[DD-r²SCANH] RbH2I [Pmmn]: computed VBM–CBM gap = 7.34 eV
[DFT (PBEsol)] NaZnSeH [R3̄m]: cell volume per atom = 18.0 Å3/atom